DFT results

## monoclinic HfO2 [P2_1/c], Ir in an interstitial position, charge +1, atom: O with 1 Ir at 2.06 Å and 3 Hf at 2.11 to 2.24 Å, 2.1 Å from the defect
DFT-r2SCAN results
ground-state Bader charge of O: -1.22 e
defect-induced change in the Bader charge on oxygen: 0.07 e

## cubic Y2O3 [Ia-3], substitutional Hf impurity at the Y site, charge +1, on the Y site with 6 O at 2.25 to 2.33 Å, atom: O with 1 Hf at 2.09 Å and 3 Y at 2.32 to 2.39 Å, 2.1 Å from the defect
DFT-r2SCAN results
ground-state Bader charge of O: -1.43 e
defect-induced change in the Bader charge on oxygen: 0.04 e

## H-covered Si(100)-p(2×1) with all dimers doubly occupied (one H per dimer Si), O atom (bonded to 2 Si of the surface) of reacted MoO2Cl2 (split into Cl2HMoO (with H from the slab, on Si) and O (on Si)), areal coverage of 0.85 per square nanometer
r2SCAN on r2SCAN+rVV10 geometries results
remark: other products may be lower
ground-state Bader charge of O: -1.64 e
Bader charge of O with the core hole (hole charge included): -0.96 e
core-hole-induced increase in the adsorbate's Bader electron count (overestimates CT): 0.10

## clean Si-Co-Si trilayer-terminated CoSi2(111), O atom (bonded to C, and to Si and Co of the surface) of intact adsorbed HCHO, areal coverage of 0.91 per square nanometer
r2SCAN on r2SCAN+rVV10 geometries results
ground-state Bader charge of O: -1.29 e
Bader charge of O with the core hole (hole charge included): -0.82 e
core-hole-induced increase in the adsorbate's Bader electron count (overestimates CT): 0.53

## m-ZrO2, defect pair of a substitutional Mg impurity at the Zr site and an O-site vacancy, net charge 0, at the O lattice position having 3 Zr atoms 2.05 to 2.16 Å away
DFT-r2SCAN results
O Bader charge averaged over 2 atoms located 2.0 Å from the center of the defect: -1.36 e
O Bader charge (one atom, 2.1 Å from the defect center): -1.34 e
O Bader charge (one atom, 2.6 Å from the defect center): -1.38 e
O Bader charge (one atom, 2.7 Å from the defect center): -1.37 e
Zr Bader charge (one atom, 2.9 Å from the defect center): 2.61 e
O QTAIM charge (single atom, 3.2 Å from the defect centre, lower-valued of 2 site types there): -1.38 e

## HfN [Fm-3m], O migration by the interstitial mechanism, at the highest saddle for diffusion in three dimensions, O next to 4 Hf and 2 N, host N displaced off the lattice sites
DFT-r2SCAN results
q_Bader(O): -1.29 e
oxygen atomic volume V from Bader partitioning: 8.6 Å^3

## cassiterite (SnO2), substitutional Ga impurity at the Sn site, charge -1, atom: O with 1 Ga at 2.01 Å and 2 Sn at 2.03 to 2.05 Å, 2.0 Å from the defect
DFT-r2SCAN results
ground-state Bader charge of O: -1.29 e
defect-induced change in the Bader charge on oxygen: 0.00 e

## bixbyite In2O3, defect pair of a substitutional Sn impurity at the In site and F in an interstitial position, 0 charge state, on the 6-fold coordinated In site (In–O = 2.18 Å)
DFT-r2SCAN results
O Bader charge (one atom, 0.8 Å from the defect center): -1.28 e
In Bader charge (one atom, 2.0 Å from the defect center): 1.98 e
O Bader charge (one atom, 2.3 Å from the defect center): -1.29 e
In Bader charge (one atom, 2.4 Å from the defect center): 1.99 e
O Bader charge averaged over 2 atoms located 2.7 Å from the center of the defect: -1.29 e
O Bader charge (one atom, 2.8 Å from the defect center): -1.27 e

## silanol-terminated SiO2 (α-cristobalite, (101) face) with 4.9 single ≡Si–OH sites per nm², surface O atom (bonded to H and Si, and to Hf of the adsorbate; level with the adsorbate-free surface's top heavy atom) beside the adsorbed product of the step O-HfCl2(OH)* + H2O → O-HfCl(OH)2* + HCl (earlier: HfCl4 binds at O-H and loses Cl as HCl, then H2O replaces the grafted group's Cl with OH, releasing HCl), areal coverage of 0.61 per square nanometer
r2SCAN on r2SCAN+rVV10 geometries results
remark: the product may have lower forms
ground-state Bader charge of O: -1.45 e
Bader charge of O with the core hole (hole charge included): -0.87 e

## a-InGaZnO4 with OH coverage of 6.9 nm⁻², surface O atom (bonded to H and Ga, and to Zr of the adsorbate; donating an H bond to O; 0.5 Å below the adsorbate-free surface's top heavy atom) beside reacted ZrCp(NMe2)3 (turned into C11H24N3Zr (with H from the slab, on Ga and O)), areal coverage of 0.86 per square nanometer
r2SCAN on r2SCAN+rVV10 geometries results
remark: one small patch, and a learned potential made the glass; the surface is metastable, as it has a lower form; other products may be lower
ground-state Bader charge of O: -1.31 e
Bader charge of O with the core hole (hole charge included): -0.87 e

## a-Al2O3 with OH coverage of 7.2 nm⁻², O atom (bonded to H and C, and to Al of the surface) of intact adsorbed iPrOH, areal coverage of 0.90 per square nanometer
r2SCAN on r2SCAN+rVV10 geometries results
remark: one small patch, and a learned potential made the glass; the surface is metastable, as it has a lower form
ground-state Bader charge of O: -1.25 e
Bader charge of O with the core hole (hole charge included): -0.94 e
core-hole-induced increase in the adsorbate's Bader electron count (overestimates CT): 0.11

## gaseous bis(1-dimethylamino-2-propoxo)nickel (Ni(dmap)2), O atom (bonded to C and Ni; one of 2 alike), isolated molecule
r2SCAN on r2SCAN+rVV10 geometries results
ground-state Bader charge of O: -1.13 e
Bader charge of O with the core hole (hole charge included): -0.69 e

## hydroxylated (010) face of beta-Ga2O3 bearing 5.8 terminal and 5.8 bridging OH groups per square nanometer, surface O atom (bonded to H and Ga; accepting 2 H bonds from O, donating an H bond to O; 0.2 Å below the surface's top heavy atom; one of 6 alike)
r2SCAN on r2SCAN+rVV10 geometries results
ground-state Bader charge of O: -1.32 e
Bader charge of O with the core hole (hole charge included): -0.81 e
CLS_max − CLS_min for O 1s over like atoms (initial state): 0.20 eV

## HfZrO4 [Pc], defect pair of a substitutional W impurity at the Hf site and a Zr-site vacancy, polar orthorhombic phase, Hf and Zr in alternate (001) planes, charge -2, atom: O with 1 W at 1.78 Å and 1 Zr at 2.25 Å, 1.8 Å from the defect
DFT-r2SCAN results
ground-state Bader charge of O: -0.99 e
defect-induced change in the Bader charge on oxygen: 0.33 e

## Mo(110) surface with a 1/2 ML (2×1) oxygen overlayer in threefold sites, surface O atom (bonded to 3 Mo, and to Ga of the adsorbate; 0.2 Å above the adsorbate-free surface's top heavy atom; one of 2 alike) beside reacted GaMe3 (split into C2H6Ga (on O) and CH3 (on Mo)), areal coverage of 0.89 per square nanometer
r2SCAN on r2SCAN+rVV10 geometries results
remark: other products may be lower
ground-state Bader charge of O: -1.21 e
Bader charge of O with the core hole (hole charge included): -0.81 e
CLS_max − CLS_min for O 1s over like atoms (initial state): 0.12 eV

## TiN(111)/o-Hf0.5Zr0.5O2/TiN(111) capacitor with 5.6 excess O atoms/nm², added O atom (bonded to 4 Ti at 1.91 to 2.00 Å; 2.6 Å into the electrode from the electrode's outer plane that the polarization points towards) at interstitial O (2.6 Å into the electrode from the electrode's outer plane that the polarization points towards) in a stack
DFT-r2SCAN results
remark: one small model of the interface; the oxide has a head-to-head domain wall
ground-state Bader charge of O: -1.19 e

## bare Ir(111) slab, O atom (bonded to H and C) of intact adsorbed acetic acid, areal coverage of 0.98 per square nanometer
r2SCAN on r2SCAN+rVV10 geometries results
ground-state Bader charge of O: -1.22 e
Bader charge of O with the core hole (hole charge included): -0.78 e
core-hole-induced increase in the adsorbate's Bader electron count (overestimates CT): 0.55

## NH2- and NH-covered beta-phase Si3N4(0001) (6.0 and 6.0 per nm², respectively), O atom (in O2; bonded to O) of reacted O3 (split into O2 (on Si) and H2NO (with NH2 from the slab, with no bond to the surface)), areal coverage of 0.67 per square nanometer
r2SCAN on r2SCAN+rVV10 geometries results
remark: other products may be lower
ground-state Bader charge of O: -0.25 e

## TaN(001)/m-HfO2(001)/TaN(001) stack, O atom (bonded to 4 Hf at 2.16 to 2.30 Å; 4.6 Å into the monoclinic HfO2(001) from the electrode's outer plane) in a stack
DFT-r2SCAN results
remark: one small model of the interface; the stack has a lower, rebuilt form
ground-state Bader charge of O: -1.38 e
core-hole-induced increase in on-site electron occupation for bands within about 1 eV of E_F: 0.00

## hexagonal La2O3 [P-3m1], substitutional Ge impurity at the La site, in the q = +1 charge state
DFT-r2SCAN results
O Bader charge averaged over 4 atoms located 1.8 Å from the center of the defect: -1.35 e
La Bader charge averaged over 3 atoms located 3.4 Å from the center of the defect: 2.10 e
O Bader charge averaged over 3 atoms located 3.6 Å from the center of the defect: -1.41 e
La Bader charge averaged over 5 atoms located 4.0 Å from the center of the defect: 2.12 e

## gaseous isocyanic acid (HNCO), O atom (bonded to C), one molecule in free space
r2SCAN on r2SCAN+rVV10 geometries results
ground-state Bader charge of O: -1.14 e
Bader charge of O with the core hole (hole charge included): -0.59 e

## bare Ru(0001) slab, O atom (bonded to C, and to 2 Ru of the surface) of intact adsorbed HCHO, areal coverage of 0.99 per square nanometer
r2SCAN on r2SCAN+rVV10 geometries results
ground-state Bader charge of O: -1.01 e
Bader charge of O with the core hole (hole charge included): -0.70 e
core-hole-induced increase in the adsorbate's Bader electron count (overestimates CT): 0.74

## (010)-oriented monoclinic HfO2 between two (001)-oriented TiN electrodes, O atom (bonded to 3 Hf at 2.12 to 2.18 Å and 1 Ti at 2.25 Å; 5.1 Å from the defect's centre; 2.2 Å into the monoclinic HfO2(010) from the electrode's outer plane) at an O vacancy (4.2 Å into the monoclinic HfO2(010) from the electrode's outer plane) in a stack
DFT-r2SCAN results
remark: one small model of the interface; the stack has a lower, rebuilt form; atoms move off their sites
ground-state Bader charge of O: -1.40 e
core-hole-induced increase in on-site electron occupation for bands within about 1 eV of E_F: -0.01

## MgO, substitutional B impurity at the Mg site, in the q = -1 charge state
DFT-r2SCAN results
O Bader charge (one atom, 1.4 Å from the defect center): -1.78 e
O Bader charge averaged over 4 atoms located 2.4 Å from the center of the defect: -1.62 e
Mg Bader charge averaged over 4 atoms located 2.6 Å from the center of the defect: 1.67 e
O Bader charge (one atom, 3.0 Å from the defect center): -1.64 e
Mg Bader charge averaged over 4 atoms located 3.0 Å from the center of the defect: 1.67 e
O Bader charge (one atom, 3.3 Å from the defect center): -1.67 e

## tetragonal SnO, defect pair of a Sn-site vacancy and H in an interstitial position, charge -1, atom: O with 1 H at 0.97 Å and 3 Sn at 2.29 to 2.34 Å, 1.0 Å from the defect
DFT-r2SCAN results
ground-state Bader charge of O: -1.35 e
defect-induced change in the Bader charge on oxygen: -0.03 e

## an extra O atom in amorphous Ru70Ta30, in one cell, at the highest saddle of the easiest endless path, with nearby atoms Ta 2.00, Ru 2.03, Ru 2.07, Ta 2.55 Å away
DFT-r2SCAN results
remark: a learned potential made the glass
partial charge on oxygen from Bader analysis: -1.14 e
partial atomic volume Ω_O (rough estimate): 7.5 Å^3
largest displacement magnitude among host atoms (on Ta): 0.35 Å

## hydroxylated anatase TiO2(001) surface (4.7 terminal OH/nm²), O atom (in C2F3O2; bonded to C, and to Ti of the surface) of the adsorbed product of the step OH* + CF3COOH → O2CCF3* + H2O, areal coverage of 0.78 per square nanometer
r2SCAN on r2SCAN+rVV10 geometries results
remark: the real surface's full reconstruction is left out; the product may have lower forms
ground-state Bader charge of O: -1.21 e
Bader charge of O with the core hole (hole charge included): -0.71 e
core-hole-induced increase in the adsorbate's Bader electron count (overestimates CT): 0.26

## single O atom inserted into amorphous Ir45Ta55, in one cell, at the highest saddle of the easiest endless path, with nearby atoms Ta 1.96, Ta 2.00, Ta 2.01, Ir 2.19 Å away
DFT-r2SCAN results
remark: a learned potential made the glass
partial charge on oxygen from Bader analysis: -1.22 e
partial atomic volume Ω_O (rough estimate): 8.7 Å^3
largest displacement magnitude among host atoms (on Ta): 0.49 Å

## TiSi2 [Cmcm], O trapped at a vacancy of Si, the lowest of the inequivalent Si sites, O next to 1 Si and 2 Ti
DFT-r2SCAN results
q_Bader(O): -1.48 e
oxygen atomic volume V from Bader partitioning: 11.6 Å^3

## hydroxylated wurtzite ZnO(0001), with 5.6 bridging OH per nm², surface O atom (bonded to H and Zn, and to W of the adsorbate; 0.8 Å above the adsorbate-free surface's top heavy atom) beside the adsorbed product of the step O-H* + WF6 → O-WF5* + HF, coverage 0.92 per nm²
r2SCAN on r2SCAN+rVV10 geometries results
remark: the slab has an unscreened polarization field; the product may have lower forms
ground-state Bader charge of O: -1.24 e